DFT results

Bi3NbO7 (P-1); r2SCAN; elastic stiffness C45: -18.8 GPa; elastic stiffness C46: -1.5 GPa; elastic stiffness C56: 8.5 GPa
AlAs2KRb2 (Ibam); r2SCAN+rVV10 shifted to the HSE06 gap; long-wavelength refractive index: 2.48; optical dielectric constant: 6.15; optical constant n at 589 nm: 2.94; long-wavelength birefringence: 0.064; 589 nm birefringence: 0.093; direct absorption edge (α = 1 μm⁻¹): 1.80 eV
Pd8Pt4Y (I4/mmm); r2SCAN; volume-normalized absorption cross section of a small nanosphere in water (400–700 nm): 15 μm²/μm³; volume-normalized absorption cross section of a small nanosphere in water (700–1350 nm): 3.5 μm²/μm³
Ca2MgSi2O7 (P21/c); r2SCAN; minimum Si–O interatomic distance: 1.61 Å; minimum Mg–O interatomic distance: 1.90 Å; minimum Ca–O interatomic distance: 2.28 Å
AgBiFr2I6 (Fm-3m); r2SCAN+rVV10; Ag 4d electron count per atom (filled states): 9.9; centre of gravity of the occupied Ag 4d states with respect to the top of the valence band: -3.39 eV; Bi 6s electron count per atom (filled states): 2.0; centre of gravity of the occupied Bi 6s states with respect to the top of the valence band: -10.66 eV; Bi 6p electron count per atom (filled states): 2.3; I 5p electron count per atom (filled states): 5.5
Ga4La3Pt2 (C2/m); r2SCAN; minimum Pt–Ga interatomic distance: 2.52 Å; minimum La–Pt interatomic distance: 3.11 Å; minimum La–Ga interatomic distance: 3.21 Å
BaF4 (P21/m); HSE06; calculated energy gap including spin-orbit interaction: 3.12 eV
BiCa2O6Sb (R3); r2SCAN; formation energy relative to the convex hull: 43 meV atom⁻¹; atomization energy per atom: 4.84 eV atom⁻¹; mass per unit volume: 5.92 g/cm^3; formation energy with SOC: -2.180 eV atom⁻¹
C12H15N3S2 (Cc); r2SCAN+rVV10; hole mass along an axis tilted 9° from [10−1]: 13 m_e
LaO6Ra2Ta (C2/m); r2SCAN; mass per unit volume: 8.60 g/cm^3
C20H31N8O11V3Zn2 (P1); r2SCAN+rVV10; minimum O–H interatomic distance: 0.98 Å; minimum C–H interatomic distance: 1.08 Å; minimum C–N interatomic distance: 1.32 Å; minimum V–O interatomic distance: 1.61 Å; minimum Zn–O interatomic distance: 1.89 Å
Hf6Zn5Al (Immm); r2SCAN; average volume per atom: 18 Å³ per atom